Q: What does r2SCAN+rVV10//rev-vdW-DF2 give for the sublimation 1/2 Al2(OSiMe3)2Cl4(s) → AlC3Cl2H9OSi(g) (molecular solid crystallizing in P21/c, primitive cell containing 2 formula units) (remark: the same calculation in rev-vdW-DF2 missed its lab check on differences between like compounds)?
A: The E_sub (no ZPE or thermal corrections) is 206.1 kJ mol⁻¹ and the molar enthalpy of sublimation at T = 298 K is 200.0 kJ mol⁻¹.

Task: estimate the optB88-vdW//rev-vdW-DF2 result for *Mo(PF) → *Mo + *PF on Mo(110) (remark: the same calculation in rev-vdW-DF2 missed its lab check).
Answer: transition-state energy relative to the adsorbed reactant 0.71 eV

Task: estimate the harmonic transition-state theory on optB88-vdW//rev-vdW-DF2 result for the reaction Ti(NH3)(Cp)* → Ti(NH2)(Cp)* + H* on N/Ti-terminated TiN(100) (remark: the same calculation in rev-vdW-DF2 missed its lab check on barriers).
Answer: log10 of the rate constant of the forward reaction in s⁻¹ at 200 °C 9.2, log10 of the rate constant of the forward reaction in s⁻¹ at 300 °C 9.7, log10 of the rate constant of the forward reaction in s⁻¹ at 400 °C 10.1 and 300 °C reverse rate constant per site at unit coverages, log10(k/s⁻¹) 1.7

Task: estimate the HSE06 on r2SCAN geometries result for a Ga atom (neighbours O at 1.78, 1.87 and 1.89 Å; nearest metal Ga at 2.77 Å; 1.82 Å from the defect) with the most spin in its sphere at an O vacancy (charge +1; the missing O was bonded to 2 Ga and 2 Zn; nearest metals Ga at 1.8 Å, Ga at 2.0 Å, Zn at 2.5 Å, Zn at 2.5 Å and Zn at 2.8 Å) in Ga-Zn-O in the amorphous phase (Ga:Zn at. ratio 2:1) (remark: a learned potential made the glass; this form is never the stable one in HSE06).
Answer: integrated s spin density within the atom's PAW sphere 0.060 electrons, l = 1 projected spin population in the atom's PAW augmentation sphere 0.069 electrons and spin-up minus spin-down d occupation in the atom's PAW sphere 0.016 electrons